DFT results

Within HSE06 hybrid DFT, C diffusion via CH₂–Si⁴⁺–CH₂ (CH₂ on O sites) around site 25 in Si(110)/SiO₂ interface model D (∠Si–O–Si = 141° and 127°) is found to have a hop reaction energy (EFS − EIS) of 0.901 eV and an E_mig of 4.21 eV.
Within HSE06 (CP2K, on relaxed structures), the O–Si⁴⁺–O hop of C around site 79 (∠Si–O–Si = 137° and 138°) in model A of a-SiO₂ is found to have a hop reaction energy (EFS − EIS) of 0.00689 eV and an E_mig of 2.53 eV.